| Formula | Space group | Method | Result |
|---|---|---|---|
| Ga5Sb2P2As | Pm | PET-MAD-S 1.6 (machine-learned potential) | Voigt–Reuss–Hill shear modulus 38.42 GPa; aggregate Young's modulus Y (VRH) 95.38 GPa; maximum phonon frequency at Γ (simulation cell) 341.5 cm-1; mixing energy relative to Ga5P4As and Ga5Sb4As in the R3m structure 48.15 meV per atom |
| Si4GeC3 | P-43m | PBE | Voigt–Reuss–Hill shear modulus 106.6 GPa; aggregate Young's modulus Y (VRH) 259.5 GPa; mixing energy relative to SiGe and SiC in the F-43m structure 408.1 meV per atom; isotropic Poisson ratio (VRH) 0.218; H_V (empirical estimate) 16.09 GPa; polycrystalline longitudinal sound velocity 9.128 km/s |